r²SCAN run on GeO2 grown in a hydrogen ambient (10^−0.5 bar, 1300 °C, anion share 0.9) with Ga at a doping level of 10^19.3 cm⁻³ and given a post-growth anneal at 375 °C (remark: hydrogen from H2 or its compound with the anion, whichever gives it the lower chemical potential) finished: Fermi level position at 300 K = 0.0544 eV, acceptor energy level = 0.112 eV, common logarithm of the compensating charge per cubic centimetre = 13.59, solid solubility as log10(atoms/cm³) = 20.59, supersaturation Δμ = -0.861 eV
r²SCAN run on Mg-doped GaN (10^16 cm⁻³) grown at 1300 °C with an anion share of 0 finished: Fermi level position at 300 K = 1.98 eV, acceptor energy level = 0.218 eV